Crystal, Symmetry, System, Method, Remark, Result
amorphous gallium zinc oxide with an atomic Ga:Zn ratio of 1:1, -, "Ga atom (bonded to 4 O; 2.52 Å from the defect) at interstitial H (charge -1; as a hydroxyl; nearest metals Zn at 2.3 Å, Ga at 2.3 Å, Ga at 2.5 Å, Ga at 3.2 Å and Zn at 3.3 Å)", DFT-r2SCAN, "not checked against measurements; a learned potential made the glass; it may ionize in a larger cell; metals trap two of the electrons, and in HSE06 such forms are almost never as stable as charge +1; includes a lasting rearrangement of the glass; without the cell's charged background, about 0.2 eV higher per unit of positive charge; with the core hole its sign may differ", initial-state Ga 1s core-level binding energy shift relative to the Ga average in the defect-free film -0.32 eV; initial-state gallium 1s core-electron binding energy minus that of the same atom without the defect -0.35 eV
a-Si3N4 with 4.3 NH2/nm² and 4.3 NH/nm², -, "reaction N-H* + Mo(NtBu)2(NMe2)2 → N-Mo(NtBu)(NHtBu)(NMe2)2* (Mo(NtBu)2(NMe2)2 = bis(tert-butylimido)bis(dimethylamido)molybdenum), 2.33 nm² periodic slab model", r²SCAN+rVV10, one patch of a glass that a learned potential made; the slab has a lower form, Bader charge on the reacting H atom in the transition state 0.50 e; Bader charge on the reacting Mo atom in the transition state 2.30 e
pristine (0001) facet of α-phase Al2O3, -, "C atom (bonded to N and 2 C; C-N 1.36 Å, C-C 1.40 to 1.41 Å) of intact adsorbed benzotriazole, adsorbate coverage of 0.73 per nm²", r²SCAN+rVV10, -, height above the topmost non-hydrogen atom of the adsorbate-free surface 4.3 Å
Ru, P6_3/mmc, "step along [1-210] (that of faces tilted towards (10-10)) on the (10-11) surface, single-height step modelled by the stepped (30-32) surface without reconstruction, terraces 13.4 Å across ending in two closely spaced planes, edge termination most favoured by PBEsol, whose most undercoordinated atom is 8-coordinate Ru, averaged across the 8-coordinate Ru atoms counting neighbours out to 3.15 Å", DFT-PBEsol, -, atomic shift from the bulk-truncated position perpendicular to the vicinal plane (positive toward the vacuum) -0.12 Å; average bond length change relative to bulk -1.6 %; mean energy of the filled d states (EF set to zero) -2.64 eV
gas-phase reaction Al(CH3)2Cp → Al(CH2)Cp + CH4, -, -, PBE0-D3(BJ), -, "imaginary frequency of the transition state (magnitude) 1276 1/cm; C-H bond length in the transition state (breaking bond) 1.612 Å; Al-C bond length in the transition state (breaking bond) 2.319 Å; dTS(C-H), forming bond 1.33 Å"
gaseous NiCl2(AsH3), -, name: (arsine)dichloronickel, B2GP-PLYP-D3(BJ)//ωB97X-D3(BJ), not checked against measurements, vertical IP 9.88 eV; vertical electron affinity 2.82 eV; EA_ad 3.01 eV; vertical detachment energy of the anion 3.24 eV
"clean Si(001)-2×1, with its top layer of Ge", -, "reaction GaCH3(g) → GaCH3* (adsorption of a growth species), 2.36 nm² cell", HSE06-D3(BJ)//r²SCAN+rVV10, not checked against measurements, adsorption energy (negative if bound) -2.23 eV
zinc-blende GaAs, F-43m, "interstitial Cu, charge +1", DFT-r2SCAN, such values missed their lab check; one k-point can split like atoms by about 0.3 eV, average change in arsenic 3d binding energy from its perfect-crystal value for 4 atoms 2.5 Å from the defect center (initial-state approximation) 0.38 eV; average change in arsenic 3d binding energy from its perfect-crystal value for 5 atoms 4.7 Å from the defect center (initial-state approximation) 0.21 eV
amorphous In-Ga-Zn oxide (In:Ga:Zn = 3:1:2), -, "In atom (neighbours O at 2.06, 2.10, 2.11, 2.12 and 2.29 Å; nearest metal Ga at 3.06 Å; 2.41 Å from the defect) at an O vacancy (charge +2; the missing O was bonded to 3 In and 1 Zn; nearest metals In at 2.4 Å, In at 2.5 Å, In at 2.6 Å, Zn at 2.8 Å and In at 3.5 Å)", DFT-r2SCAN, "such values missed their lab check, which had only other elements; a learned potential made the glass", ¹¹⁵In NQCC (C_Q) 311 MHz; asymmetry ηQ of the quadrupole coupling tensor 0.55
the asymmetric 45.0° grain boundary (4 -4 1)/(-1 -14 10) (Σ99) in L12 Al3Sc, -, -, r²SCAN + Landauer transport, this method missed its lab check on pure metals' clean boundaries; a form of nearly equal energy has another resistance, "AR 2.05 fΩ m²; average electron reflection coefficient, incident from the (4 -4 1) grain 53.6 %; average electron reflection coefficient, incident from the (-1 -14 10) grain 53.9 %; Landauer conductance per unit area 0.2628 ×10¹⁵ S/m²"
elementary step *WO2Cl2 + *SiH3 → *WO2Cl + *SiH3Cl on the W(110) surface, -, -, harmonic transition-state theory on rev-vdW-DF2, this method missed its lab check on barriers; a pose with a barely broken bond is lower, "log10(kf/s⁻¹) at 200 °C, per site at unit coverages 1.1; log10(kf/s⁻¹) at 300 °C, per site at unit coverages 3.2; log10(kf/s⁻¹) at 400 °C, per site at unit coverages 4.7"
RuAl, Pm-3m, "free-standing 0.75 nm thick (100) film, 5 atomic layers thick, Al-terminated top and bottom, current in the [010] direction at 300 K", PBEsol + non-self-consistent spin-orbit coupling on rescaled r²SCAN geometries, not checked against measurements, ballistic Landauer conductance per unit width at μ − EF = -0.2 eV 6.32 G₀/nm; ballistic Landauer conductance per unit width at μ − EF = -0.1 eV 5.58 G₀/nm; ballistic Landauer conductance per unit width at μ − EF = +0.1 eV 4.60 G₀/nm; ballistic Landauer conductance per unit width at μ − EF = +0.2 eV 4.37 G₀/nm
Pca2₁ Hf0.5Zr0.5O2, -, "(001) layer strained biaxially by +2%, random alloy modelled by a single Hf16Zr16O64 SQS, no domain walls, long axis as 1 and polarization direction as 3, fluorite taken as the nonpolar reference", DFT (LDA), not checked against measurements, e33 -2.17 C/m²; e31 -2.21 C/m²; e32 -1.75 C/m²; e15 -0.43 C/m²; e24 0.59 C/m²
wurtzite GaN, P63mc, "Mn on Ga's site next to a vacancy of Ga, net spin 5 μB at charge 0 and 4 μB at charge -1", DFT-r2SCAN, the spin is unsure, total mass-weighted distortion ΔQ (0/-1) 1.38 amu^½ Å; largest shift in atomic position between the relaxed 0 and -1 charge states 0.07 Å
amorphous indium gallium zinc oxide with an atomic ratio of In:Ga:Zn = 4:1:1, -, "In atom (bonded to 5 O; 2.62 Å from the defect) at interstitial H (charge -1; as H on metal; nearest metals In at 1.8 Å, Zn at 2.1 Å, In at 2.6 Å, Zn at 2.8 Å and In at 3.0 Å)", DFT-r2SCAN, "such values missed their lab check, which had only other elements; a learned potential made the glass; usually not the lowest form at this charge", ¹¹⁵In NQCC (C_Q) 156 MHz; asymmetry ηQ of the quadrupole coupling tensor 0.61
additional molybdenum atom in the amorphous Ga2O3 matrix, -, averaged over the lowest-energy site in each cell, DD-PBE0 on r²SCAN geometries, not checked against measurements; a learned potential made the glass; an electronic state is unsure, trap level Et − Ev (3+/4+) 2.60 eV